Simulation summary

Formula, Space group, Case, Method, Remark, Result
NbIr2Cu, I4/mmm, "(100) surface, 7.9 Å film", optB86b-vdW, doubtful: it includes the strain energy of another functional's geometry, surface energy 3.02 J/m2
orthorhombic TaVPt4Ni2, C222, -, r²SCAN+rVV10, -, density of states within about 0.4 eV of the Fermi level 0.674 states/eV per atom; spin polarisation near the Fermi level 30.60 %; largest spin moment on one atom 1.211 μB